DFT-r2SCAN gives BiNbTi2 in P4/mmm, no. 123 an electric field gradient Vzz at Ti of -2.21 ×10²¹ V/m², a titanium electric field gradient (EFG) asymmetry parameter of 0.00, a magnitude of the Ti quadrupole coupling constant of 13.2 MHz, a highest zero-field quadrupole resonance frequency of the Ti nuclei of 2.82 MHz, an electric field gradient Vzz at Nb of 13.1 ×10²¹ V/m² and a niobium electric field gradient (EFG) asymmetry parameter of 0.00.